First-principles data

Compound  System  Theory  Remark  C_Q (e²qQ/h) of ⁷¹Ga [MHz]  Asymmetry ηQ of the quadrupole coupling tensor
amorphous InGaZnO4 of low density (5.24 g/cm³)  Ga atom (bonded to 4 O; 2.53 Å from the defect) at an O vacancy (charge +2; the missing O was bonded to 2 Ga and 2 Zn; nearest metals Zn at 1.8 Å, Zn at 2.5 Å, Ga at 2.5 Å, Ga at 2.6 Å and Zn at 3.5 Å)  r2SCAN  such values missed their lab check; a learned potential made the glass; includes a lasting rearrangement of the glass  -22.9  0.49